crystal  symmetry  method  calculated bandgap energy [eV]
NaLiO  I4/mmm  r2SCANh  2.80